La$_{2}$MnGaO$_{6}$ in P2$_{1}$/c
functional: r2SCAN+U
net spin moment: 0.40 μB per atom